Calculated properties

Crystal, Symmetry, System, Method, Remark, Result
IrAl, Pm-3m, Pd on Al's site, RPBE on r2SCAN geometries, not checked against measurements; may not be converged with the cell's size, heat of solution of palladium (references: bulk Pd and bulk Al) 1.85 eV
iridium oxide (IrO₂), "P4₂/mnm, tetragonal", iron atom occupying an iridium lattice site, DFT-r2SCAN, not checked against measurements, heat of solution of iron (references: bulk Fe and bulk Ir) -1.57 eV
interstitial K in amorphous Hf₄₁Si₁₁N₄₈, -, "relaxed from the largest voids, site-averaged", PBEsol on r2SCAN geometries, not checked against measurements; a learned potential made the glass, solution energy relative to bulk K 1.36 eV
molybdenum phosphide (MoP), "P-6m2, hexagonal", "silver atom occupying a phosphorus lattice site, chemical potentials bounded by the elemental phases or spontaneous vacancy formation, competing compounds not considered", PBEsol on r2SCAN geometries, not checked against measurements, "solution energy of Ag under Mo-rich conditions, relative to bulk Ag 2.50 eV; solution energy of Ag under P-rich conditions, relative to bulk Ag 4.03 eV"
interstitial B in amorphous W₂C, -, "relaxed from the largest voids, site-averaged", PBEsol on r2SCAN geometries, not checked against measurements; a learned potential made the glass; the glass settled further at some sites, solution energy relative to bulk B -0.39 eV
one extra Sn atom in phosphosilicate glass whose P:Si atomic ratio is 1:8, -, "for q = 0, averaged over cells with only the lowest-energy site of each counted", DD-PBE0 on r2SCAN geometries, not checked against measurements; the glass is a bond-switching model, solution energy with a gas-phase Sn atom as reference -1.20 eV
intermetallic ScAl, "Pm-3m, cubic", calcium atom occupying an aluminum lattice site, DFT-r2SCAN, not checked against measurements, heat of solution of calcium (references: bulk Ca and bulk Al) 2.19 eV
interstitial Rh atom in a-SiO₂ with an OH:Si ratio of 1:6, -, "for q = 0, averaged over cells with only the lowest-energy site of each counted", r2SCAN+rVV10 on r2SCAN geometries, not checked against measurements; the glass is a bond-switching model, solution energy relative to bulk Rh 3.20 eV; solution energy with a gas-phase Rh atom as reference -2.59 eV